Relaxed structures from a DFT study of N on O's site near the interface of SiO2 on Si3N4

They can include metastable forms and reference structures, such as a clean host or a free molecule. Learned potentials proposed many of the starting structures, and made any amorphous part.

A periodic cell (H11N82O74Si97, charge -1), relaxed in r2SCAN:
264
Lattice="11.3 0 0 0 11.3 0 0.0291 0.0511 25.4063" pbc="T T T"
O 6.281 10.137 0.133
Si 6.853 8.618 0.223
N 1.765 6.512 0.296
Si 3.194 9.736 0.304
O 10.463 10.587 0.341
O 8.934 5.932 0.389
N 10.685 7.879 0.404
Si 9.648 2.222 0.684
O 4.895 5.878 0.729
N 4.164 8.365 0.81
O 11.116 2.864 0.943
N 1.646 9.293 0.866
Si 1.187 1.906 1.065
Si 6.043 4.783 1.051
N 3.764 11.139 1.098
Si 3.343 3.761 1.223
N 8.314 3.088 1.267
Si 5.495 10.907 1.28
Si 9.99 6.625 1.392
N 6.245 1.041 1.591
N 4.999 3.49 1.639
O 2.521 2.475 1.826
N 6.607 7.949 1.806
N 9.233 0.852 1.86
Si 1.517 6.118 1.901
Si 10.583 11.101 1.909
N 11.182 5.505 1.966
Si 7.75 1.601 2.055
N 0.646 0.828 2.26
N 2.697 4.95 2.292
N 7.044 5.27 2.404
Si 5.013 8.41 2.357
Si 1.286 9.184 2.563
Si 5.47 2.168 2.673
Si 8.006 3.897 2.758
N 5.202 10.043 2.801
Si 7.367 6.904 2.927
N 9.122 7.093 2.892
H 10.255 9.001 2.933
N 10.954 9.734 2.867
Si 3.749 11.006 2.887
N 1.465 7.529 3.041
N 7.026 2.571 3.373
Si 10.961 4.61 3.419
H 3.614 6.865 3.442
N 2.374 10.162 3.514
N 4.308 1.245 3.635
N 9.46 3.855 3.704
N 4.387 7.471 3.671
Si 0.688 1.696 3.827
N 0.848 3.429 3.756
Si 2.373 4.227 3.797
H 9.685 1.808 4.052
N 10.445 1.3 4.473
Si 9.639 6.709 4.525
N 11.144 5.993 4.62
N 6.808 7.362 4.569
N 2.403 5.651 4.704
Si 1.332 6.905 4.684
N 1.942 1.136 4.907
N 3.425 3.513 4.961
Si 3.513 1.852 5.086
N 8.428 5.541 5.123
Si 5.224 7.193 5.14
Si 1.876 10.71 5.086
H 7.371 2.463 5.187
Si 9.014 3.997 5.422
N 0.311 10.402 5.672
Si 10.266 0.304 5.781
N 9.246 7.772 5.843
N 8.033 2.697 5.94
Si 3.289 4.967 5.928
Si 7.767 6.833 5.914
N 4.847 5.654 6.014
N 1.843 7.683 6.188
N 3.053 10.136 6.238
H 10.874 4.925 6.313
N 8.904 10.674 6.277
H 5.536 10.668 6.412
N 5.049 8.265 6.543
N 10.18 4.247 6.614
N 4.159 1.529 6.681
Si 3.337 8.511 6.777
Si 9.279 9.073 6.89
Si 4.264 11.125 6.962
N 10.722 0.84 7.321
N 2.266 5.153 7.356
Si 5.772 5.263 7.424
N 6.986 6.546 7.396
Si 0.349 10.63 7.374
Si 7.453 2.479 7.534
N 6.048 3.535 7.648
Si 1.813 6.779 7.717
Si 6.31 8.129 7.845
N 7.681 9.153 7.752
Si 7.97 10.887 7.751
N 6.787 0.86 7.917
N 10.748 9.278 7.952
Si 4.66 2.541 8.081
N 1.621 0.197 8.153
Si 10.244 3.781 8.216
N 0.578 3.145 8.271
N 3.148 7.678 8.312
Si 0.521 1.483 8.412
N 8.913 2.706 8.495
Si 1.948 4.054 8.622
N 4.208 10.836 8.695
N 4.886 5.536 8.847
N 3.255 3.079 8.886
N 0.575 6.942 8.934
Si 5.654 0.366 9.234
N 8.867 11.164 9.194
Si 0.233 8.595 9.296
Si 4.277 7.011 9.434
Si 2.59 10.956 9.436
N 5.599 8.144 9.463
Si 9.395 1.464 9.588
N 10.21 4.847 9.566
H 5.262 4.979 9.606
N 5.09 1.854 9.711
N 1.69 9.535 9.872
N 11.079 1.267 9.979
H 9.344 4.849 10.085
N 1.694 4.82 10.161
Si 0.232 5.729 10.193
N 6.457 10.647 10.303
Si 3.56 2.289 10.42
N 2.408 0.983 10.677
Si 8.043 11.181 10.683
Si 5.855 9.137 10.843
N 10.891 8.68 10.887
N 8.431 1.583 10.989
N 3.845 6.492 11.033
H 8.781 7.046 11.041
Si 2.911 5.015 11.349
Si 0.641 0.86 11.382
Si 1.161 9.207 11.467
N 3.656 3.471 11.717
N 11.151 6.243 11.833
Si 9.962 7.537 11.765
O 7.032 8.744 11.932
N 4.457 9.177 11.917
N 8.697 10.758 12.241
Si 3.751 7.638 12.316
N 0.935 10.67 12.284
N 2.021 8.007 12.404
Si 9.074 1.174 12.501
N 10.778 1.598 12.612
O 2.215 5.405 12.78
O 5.595 4.74 12.929
Si 1.135 6.605 12.936
Si 7.429 9.939 13.01
N 6.081 11.068 13.041
Si 4.513 3.54 13.264
N 9.613 8.164 13.32
Si 4.606 10.246 13.325
H 10.183 8.982 13.514
O 3.256 11.124 13.531
O 5.395 2.245 13.612
O 8.03 1.644 13.682
N 4.655 7.057 13.749
Si 1.694 10.74 13.807
Si 6.01 5.966 13.905
O 7.459 6.757 13.877
Si 6.499 1.148 13.97
Si 0.106 1.883 14.156
O 1.171 3.089 14.231
O 0.824 6.87 14.519
Si 8.416 7.94 14.524
O 0.922 0.565 14.633
O 3.586 3.752 14.626
O 1.509 9.415 14.684
N 7.57 9.441 14.66
N 4.85 9.552 14.913
O 10.239 2.137 15.223
Si 4.519 7.92 15.245
O 6.21 5.165 15.311
O 6.392 0.531 15.484
Si 2.242 3.293 15.452
Si 1.525 8.008 15.466
Si 6.29 10.191 15.659
O 3.05 7.615 15.825
O 9.126 7.743 15.959
O 2.444 1.867 16.254
O 5.643 7.405 16.323
O 1.532 4.354 16.505
Si 6.334 5.968 16.709
Si 10.253 1.964 16.827
O 10.513 5.78 16.859
O 0.826 8.226 16.894
O 8.781 1.486 17.215
Si 9.309 6.78 17.248
O 0.116 0.953 17.282
O 7.823 6.098 17.338
O 6.186 9.97 17.273
Si 1.723 0.885 17.389
O 10.569 3.35 17.549
Si 0.211 4.651 17.464
O 1.995 10.56 17.473
O 5.445 5.125 17.716
Si 1.247 9.242 18.109
O 4.687 2.791 18.388
O 7.282 3.265 18.512
Si 7.991 1.81 18.581
Si 5.808 3.916 18.716
O 9.665 7.517 18.657
O 11.123 9.692 18.746
Si 5.867 10.779 18.658
O 4.405 0.157 18.768
O 6.861 0.715 18.761
O 2.287 1.552 18.752
O 0.558 5.063 18.963
Si 3.851 1.637 19.168
O 2.147 8.404 19.187
Si 10.004 8.838 19.559
O 9.039 1.621 19.782
O 8.595 9.588 19.791
O 6.079 9.865 19.984
O 5.81 4.649 20.144
O 3.869 6.545 20.194
Si 2.546 7.46 20.477
Si 0.813 4.942 20.574
O 3.976 2.081 20.706
O 1.973 3.818 20.655
O 1.341 6.457 20.9
Si 7.427 9.872 20.9
Si 4.885 5.607 21.071
O 10.636 8.7 21.057
Si 9.071 1.015 21.286
O 10.764 4.463 21.377
O 7.756 0.049 21.538
O 10.327 11.323 21.488
Si 3.187 3.233 21.551
O 2.931 8.444 21.718
O 5.829 6.569 21.938
O 4.106 4.512 21.964
O 7.314 8.737 22.051
Si 10.891 9.945 22.107
O 9.221 2.335 22.191
O 1.168 10.255 22.312
Si 10.24 3.54 22.651
O 2.703 2.461 22.839
Si 6.822 7.412 22.88
Si 2.218 9.203 22.947
O 1.514 4.888 23.322
O 8.09 6.484 23.289
O 0.161 2.853 23.401
O 10.146 9.52 23.476
O 9.332 4.333 23.752
O 1.251 8.187 23.769
Si 1.718 3.112 23.956
O 3.668 6.585 23.967
O 3.235 9.822 24.059
Si 8.308 5.356 24.45
Si 2.448 5.564 24.439
N 6.091 7.778 24.387
H 9.514 1.756 24.738
O 1.625 1.712 24.962
O 6.883 4.76 25.01
N 2.844 4.037 25.07
Si 4.665 7.171 25.11
Si 9.937 9.286 25.06
O 8.414 8.896 25.291
Si 1.044 8.019 25.361

A periodic cell (H11N82O74Si97, charge -1), relaxed in r2SCAN:
264
Lattice="11.3 0 0 0 11.3 0 0.0291 0.0511 25.4063" pbc="T T T"
O 6.265 10.134 0.123
N 1.74 6.518 0.246
Si 6.85 8.619 0.214
Si 3.188 9.731 0.298
O 8.899 5.961 0.395
N 10.669 7.897 0.397
O 10.457 10.602 0.364
Si 9.63 2.187 0.677
O 4.872 5.867 0.707
N 4.158 8.362 0.803
O 11.124 2.789 0.895
N 1.637 9.301 0.861
Si 6.023 4.78 1.022
Si 1.171 1.832 1.091
Si 3.286 3.778 1.127
N 3.755 11.135 1.094
N 8.316 3.079 1.257
Si 5.485 10.903 1.271
Si 9.977 6.638 1.381
N 6.228 1.045 1.565
N 4.952 3.481 1.552
O 2.51 2.471 1.754
Si 1.498 6.118 1.848
N 6.602 7.95 1.797
N 9.21 0.842 1.882
N 11.164 5.499 1.937
Si 10.557 11.086 1.941
Si 7.727 1.603 2.053
N 2.672 4.942 2.235
N 0.629 0.803 2.305
Si 5.009 8.41 2.347
N 7.02 5.265 2.384
Si 5.43 2.179 2.623
Si 1.279 9.178 2.555
Si 7.99 3.899 2.739
N 5.198 10.043 2.796
Si 7.356 6.899 2.915
N 9.112 7.089 2.887
H 10.249 8.973 2.935
N 10.941 9.713 2.879
Si 3.741 10.999 2.88
N 1.457 7.519 3.012
N 6.983 2.59 3.344
Si 10.951 4.61 3.396
H 3.593 6.886 3.434
N 2.367 10.155 3.512
N 4.284 1.251 3.605
N 0.846 3.428 3.723
N 9.448 3.854 3.685
N 4.382 7.473 3.66
Si 2.374 4.226 3.753
Si 0.674 1.7 3.851
H 9.668 1.806 4.054
N 10.43 1.317 4.492
Si 9.633 6.706 4.518
N 11.139 5.988 4.6
N 6.8 7.355 4.557
N 2.406 5.648 4.663
Si 1.329 6.897 4.656
N 1.935 1.137 4.912
N 3.422 3.513 4.925
Si 3.509 1.853 5.07
N 8.423 5.538 5.114
Si 5.217 7.191 5.13
Si 1.869 10.708 5.083
H 7.34 2.477 5.181
Si 9.007 3.992 5.407
N 0.303 10.406 5.669
Si 10.257 0.303 5.788
N 9.24 7.768 5.837
N 8.017 2.699 5.924
Si 3.28 4.964 5.899
Si 7.759 6.829 5.904
N 4.837 5.651 6
N 1.843 7.674 6.163
N 3.047 10.135 6.231
H 10.88 4.902 6.293
N 8.897 10.671 6.274
H 5.529 10.669 6.4
N 5.045 8.263 6.532
N 10.18 4.232 6.594
N 4.156 1.532 6.666
Si 3.333 8.508 6.763
Si 9.274 9.068 6.885
Si 4.259 11.127 6.953
N 10.715 0.837 7.325
N 2.255 5.146 7.329
Si 5.761 5.262 7.413
N 6.976 6.543 7.385
Si 0.345 10.629 7.373
Si 7.447 2.478 7.524
N 6.042 3.535 7.638
Si 1.807 6.775 7.697
N 7.677 9.148 7.748
Si 7.964 10.883 7.749
Si 6.304 8.126 7.837
N 6.782 0.859 7.909
N 10.746 9.275 7.945
N 1.619 0.197 8.146
Si 4.655 2.54 8.071
Si 10.241 3.777 8.202
N 0.575 3.143 8.261
N 3.142 7.674 8.296
Si 0.52 1.481 8.411
N 8.909 2.704 8.48
Si 1.945 4.055 8.606
N 4.205 10.839 8.686
N 4.875 5.537 8.836
N 3.251 3.079 8.875
N 0.572 6.94 8.92
Si 5.65 0.367 9.228
N 8.863 11.161 9.19
Si 0.234 8.593 9.289
Si 4.27 7.013 9.426
Si 2.588 10.957 9.431
N 5.592 8.145 9.456
Si 9.393 1.462 9.577
N 10.209 4.845 9.551
H 5.254 4.981 9.595
N 5.086 1.856 9.702
N 1.691 9.534 9.865
N 11.076 1.267 9.975
N 1.695 4.823 10.145
H 9.337 4.861 10.06
Si 0.23 5.729 10.181
N 6.455 10.649 10.296
Si 3.556 2.291 10.412
N 2.405 0.985 10.669
Si 8.04 11.184 10.681
Si 5.857 9.136 10.839
N 10.892 8.68 10.88
N 8.432 1.587 10.978
N 3.844 6.493 11.027
H 8.781 7.046 11.031
Si 2.907 5.017 11.34
Si 0.638 0.862 11.38
Si 1.161 9.208 11.461
N 3.65 3.472 11.711
N 11.151 6.243 11.824
Si 9.961 7.537 11.757
O 7.04 8.749 11.926
N 4.463 9.174 11.916
N 8.698 10.767 12.238
Si 3.753 7.638 12.314
N 0.936 10.671 12.278
N 2.022 8.007 12.396
Si 9.072 1.186 12.494
N 10.78 1.603 12.609
O 2.209 5.404 12.77
O 5.585 4.736 12.941
Si 1.133 6.608 12.932
Si 7.436 9.942 13.01
N 6.087 11.07 13.036
Si 4.496 3.54 13.267
N 9.611 8.164 13.312
Si 4.616 10.244 13.324
H 10.185 8.979 13.508
O 3.266 11.122 13.516
O 5.373 2.241 13.615
O 8.016 1.667 13.659
N 4.658 7.061 13.749
Si 1.705 10.742 13.798
Si 6.009 5.965 13.912
O 7.459 6.756 13.879
Si 6.494 1.155 13.962
Si 0.095 1.876 14.164
O 1.11 3.121 14.29
O 0.829 6.877 14.516
Si 8.421 7.938 14.524
O 0.956 0.582 14.62
O 3.557 3.757 14.617
O 1.516 9.419 14.675
N 7.577 9.443 14.66
N 4.86 9.56 14.917
O 10.196 2.036 15.212
Si 4.527 7.928 15.245
O 6.209 5.172 15.322
O 6.403 0.539 15.477
Si 2.223 3.316 15.476
Si 1.532 8.014 15.465
Si 6.302 10.2 15.664
O 3.057 7.621 15.821
O 9.146 7.738 15.951
O 2.449 1.887 16.263
O 5.657 7.42 16.322
O 1.549 4.372 16.552
Si 6.347 5.983 16.715
Si 10.24 1.951 16.823
O 10.561 5.825 16.924
O 0.844 8.249 16.896
O 0.127 0.982 17.306
O 8.788 1.461 17.267
O 7.84 6.111 17.338
Si 9.326 6.801 17.262
O 6.21 9.998 17.283
Si 1.733 0.91 17.399
O 10.525 3.38 17.457
Si 0.216 4.647 17.512
O 2.011 10.589 17.454
O 5.454 5.155 17.732
Si 1.285 9.267 18.104
O 4.691 2.806 18.383
O 7.283 3.289 18.502
Si 7.994 1.839 18.615
Si 5.808 3.933 18.719
O 9.653 7.56 18.665
Si 5.886 10.798 18.676
O 4.419 0.168 18.775
O 6.867 0.744 18.81
O 2.3 1.565 18.767
O 11.167 9.7 18.768
O 0.537 4.93 19.036
Si 3.865 1.65 19.172
O 2.24 8.462 19.156
Si 10.026 8.865 19.571
O 9.021 1.705 19.843
O 8.625 9.634 19.807
O 6.106 9.887 20.004
O 5.799 4.643 20.157
O 3.856 6.519 20.237
Si 2.558 7.49 20.451
O 4.003 2.093 20.71
O 2.014 3.846 20.721
Si 0.845 4.974 20.665
O 1.284 6.55 20.74
Si 7.456 9.898 20.919
Si 4.889 5.596 21.104
O 10.645 8.721 21.075
Si 9.103 1.044 21.32
O 10.771 4.466 21.417
O 10.361 0.046 21.461
O 7.792 0.069 21.578
Si 3.225 3.231 21.582
O 2.929 8.46 21.711
O 5.846 6.577 21.933
O 4.168 4.477 22.03
O 7.336 8.747 22.059
Si 10.911 9.973 22.107
O 9.327 2.32 22.276
O 1.188 10.296 22.305
Si 10.298 3.575 22.706
O 2.751 2.377 22.842
Si 6.836 7.417 22.878
Si 2.223 9.224 22.937
O 1.487 5.285 23.032
O 8.1 6.474 23.279
O 0.265 2.966 23.478
O 10.151 9.583 23.48
O 9.367 4.335 23.807
O 1.225 8.248 23.761
Si 1.783 2.838 24.032
O 3.676 6.589 23.954
O 3.243 9.831 24.055
Si 2.349 5.623 24.28
N 6.098 7.77 24.385
Si 8.309 5.361 24.452
H 9.48 1.716 24.734
O 1.636 1.504 25
N 2.663 4.043 24.975
O 6.881 4.754 24.993
Si 4.655 7.169 25.095
Si 9.931 9.311 25.057
Si 1.028 8.034 25.344
O 8.406 8.924 25.276

A periodic cell (H11N82O74Si97, net moment 1 μB), relaxed in r2SCAN:
264
Lattice="11.3 0 0 0 11.3 0 0.0291 0.0511 25.4063" pbc="T T T"
O 6.275 10.129 0.127
Si 6.856 8.614 0.213
N 1.765 6.54 0.274
Si 3.191 9.73 0.299
O 8.905 5.949 0.402
N 10.673 7.896 0.405
O 10.456 10.597 0.358
Si 9.639 2.177 0.665
O 4.87 5.869 0.712
N 4.165 8.363 0.811
O 11.122 2.794 0.901
N 1.639 9.309 0.871
Si 6.017 4.775 1.01
Si 1.165 1.833 1.101
Si 3.282 3.778 1.126
N 3.758 11.132 1.099
N 8.314 3.06 1.229
Si 5.484 10.895 1.269
Si 9.989 6.63 1.377
N 4.949 3.477 1.544
N 6.222 1.039 1.556
O 2.505 2.472 1.757
N 6.613 7.95 1.808
N 9.216 0.838 1.898
N 11.181 5.508 1.94
Si 1.516 6.131 1.866
Si 10.563 11.073 1.929
Si 7.722 1.59 2.033
N 2.681 4.943 2.241
N 0.616 0.808 2.318
N 7.022 5.252 2.375
Si 5.015 8.407 2.352
Si 5.429 2.175 2.616
Si 1.288 9.184 2.563
Si 7.991 3.883 2.7
N 5.203 10.04 2.801
Si 7.366 6.88 2.897
N 9.117 7.059 2.907
H 10.255 8.968 2.926
N 10.943 9.712 2.884
Si 3.746 10.999 2.883
N 1.472 7.527 3.024
N 6.99 2.584 3.326
Si 10.959 4.623 3.391
H 3.639 6.852 3.438
N 2.371 10.162 3.517
N 4.285 1.252 3.606
N 0.846 3.438 3.733
N 9.436 3.887 3.66
N 4.413 7.458 3.67
Si 2.382 4.229 3.758
H 9.665 1.513 3.858
Si 0.668 1.711 3.862
N 10.415 1.365 4.517
Si 9.665 6.726 4.535
N 11.16 5.993 4.611
N 6.837 7.241 4.576
N 2.424 5.653 4.665
Si 1.353 6.906 4.662
N 1.93 1.145 4.92
N 3.423 3.511 4.93
Si 3.511 1.852 5.073
Si 5.229 7.151 5.145
Si 1.872 10.712 5.087
H 7.324 2.433 5.175
N 8.512 5.516 5.245
Si 9.021 3.899 5.365
N 0.307 10.4 5.671
Si 10.261 0.303 5.784
N 9.248 7.78 5.848
N 7.997 2.667 5.917
Si 3.282 4.959 5.908
N 4.843 5.636 6.019
Si 7.789 6.828 5.962
H 10.915 4.848 6.237
N 1.855 7.683 6.163
N 3.058 10.139 6.23
N 8.898 10.676 6.273
H 5.534 10.662 6.416
N 5.067 8.253 6.521
N 10.201 4.196 6.559
N 4.162 1.532 6.665
Si 3.348 8.513 6.757
Si 9.285 9.086 6.902
Si 4.264 11.13 6.961
N 10.724 0.848 7.31
N 2.251 5.154 7.328
Si 5.762 5.256 7.439
N 6.98 6.541 7.417
Si 0.353 10.636 7.372
Si 7.434 2.473 7.527
N 6.04 3.534 7.644
Si 1.816 6.788 7.698
N 7.684 9.152 7.751
Si 7.962 10.891 7.753
N 6.777 0.861 7.913
Si 6.31 8.132 7.857
N 10.749 9.288 7.949
N 1.622 0.21 8.145
Si 4.646 2.54 8.075
N 0.555 3.166 8.237
Si 10.224 3.793 8.21
N 3.159 7.679 8.288
Si 0.518 1.491 8.404
N 8.903 2.716 8.47
Si 1.942 4.069 8.607
N 4.203 10.843 8.69
N 3.233 3.075 8.867
N 4.871 5.535 8.853
N 0.58 6.954 8.915
Si 5.645 0.371 9.237
N 8.868 11.175 9.186
Si 0.237 8.605 9.294
Si 4.271 7.018 9.437
Si 2.586 10.966 9.436
N 10.191 4.885 9.525
N 5.594 8.15 9.463
Si 9.39 1.476 9.58
H 5.242 4.98 9.617
N 5.076 1.862 9.701
N 1.691 9.541 9.862
N 11.079 1.296 9.967
H 9.322 4.904 10.04
N 1.681 4.824 10.143
Si 0.227 5.749 10.178
N 6.459 10.651 10.292
Si 3.548 2.299 10.416
N 2.399 0.993 10.669
Si 8.041 11.192 10.682
N 10.889 8.689 10.878
Si 5.856 9.144 10.85
N 8.428 1.597 10.974
N 3.831 6.501 11.028
H 8.775 7.061 11.023
Si 2.897 5.023 11.343
Si 0.634 0.873 11.383
Si 1.159 9.216 11.464
N 3.645 3.482 11.704
N 11.143 6.253 11.815
Si 9.952 7.549 11.757
O 7.042 8.757 11.928
N 4.459 9.181 11.916
N 8.697 10.777 12.236
Si 3.748 7.646 12.32
N 0.934 10.681 12.274
N 2.014 8.012 12.393
Si 9.067 1.196 12.495
N 10.776 1.611 12.601
O 2.194 5.407 12.767
O 5.579 4.747 12.936
Si 1.124 6.615 12.932
Si 7.435 9.951 13.014
N 6.084 11.077 13.031
Si 4.495 3.548 13.265
N 9.604 8.171 13.311
Si 4.614 10.252 13.329
H 10.187 8.977 13.518
O 3.261 11.128 13.512
O 5.369 2.247 13.602
O 8.009 1.678 13.654
N 4.65 7.069 13.75
Si 1.702 10.747 13.798
Si 6.001 5.972 13.914
O 7.451 6.765 13.882
Si 6.488 1.163 13.96
Si 0.088 1.877 14.162
O 1.105 3.119 14.278
O 0.821 6.884 14.514
Si 8.414 7.946 14.527
O 0.946 0.582 14.618
O 3.551 3.76 14.607
O 1.513 9.421 14.668
N 7.574 9.453 14.661
N 4.857 9.567 14.919
O 10.183 2.026 15.203
Si 4.521 7.935 15.25
O 6.195 5.176 15.323
O 6.397 0.548 15.474
Si 2.219 3.314 15.464
Si 1.525 8.02 15.465
Si 6.3 10.209 15.668
O 3.051 7.627 15.821
O 9.142 7.754 15.951
O 2.445 1.887 16.254
O 5.652 7.426 16.323
O 1.542 4.375 16.529
Si 6.341 5.988 16.716
Si 10.229 1.948 16.815
O 10.556 5.835 16.904
O 0.835 8.256 16.893
O 0.123 0.991 17.303
O 8.783 1.456 17.272
O 7.838 6.115 17.329
Si 9.322 6.807 17.256
O 6.213 10.006 17.285
Si 1.729 0.913 17.394
O 10.508 3.387 17.43
Si 0.204 4.647 17.473
O 2.005 10.591 17.456
O 5.456 5.164 17.742
Si 1.275 9.271 18.104
O 4.693 2.808 18.379
O 7.285 3.294 18.506
Si 7.992 1.842 18.621
Si 5.808 3.934 18.72
O 9.654 7.556 18.663
Si 5.886 10.802 18.68
O 4.416 0.169 18.773
O 6.864 0.748 18.825
O 2.298 1.573 18.759
O 11.158 9.706 18.765
O 0.537 4.921 19
Si 3.864 1.651 19.162
O 2.219 8.454 19.16
Si 10.024 8.862 19.567
O 8.623 9.628 19.814
O 9.019 1.713 19.851
O 6.103 9.89 20.008
O 5.789 4.63 20.168
O 3.858 6.523 20.231
Si 2.551 7.48 20.447
Si 0.821 4.956 20.613
O 3.995 2.094 20.703
O 1.977 3.827 20.748
O 1.29 6.516 20.745
Si 7.453 9.898 20.922
Si 4.881 5.593 21.102
O 10.653 8.713 21.069
Si 9.108 1.04 21.319
O 10.762 4.47 21.404
O 10.366 11.34 21.456
O 7.798 0.066 21.585
Si 3.216 3.223 21.577
O 2.916 8.442 21.716
O 5.839 6.564 21.946
O 4.133 4.488 22.028
O 7.329 8.746 22.064
Si 10.913 9.967 22.097
O 9.352 2.308 22.287
O 1.188 10.294 22.313
Si 10.303 3.579 22.697
O 2.766 2.37 22.852
Si 6.835 7.413 22.874
Si 2.221 9.219 22.938
O 1.426 5.371 23.088
O 8.103 6.477 23.284
O 0.292 3.01 23.474
O 10.15 9.574 23.474
O 9.371 4.33 23.808
O 1.225 8.25 23.775
Si 1.793 2.812 24.039
O 3.678 6.588 23.961
O 3.246 9.823 24.059
Si 2.352 5.642 24.315
Si 8.314 5.359 24.448
N 6.103 7.764 24.391
H 9.506 1.682 24.731
O 1.625 1.49 25.011
N 2.65 4.044 24.974
O 6.883 4.755 24.992
Si 9.933 9.303 25.046
Si 4.66 7.172 25.097
O 8.413 8.913 25.286
Si 1.033 8.042 25.356
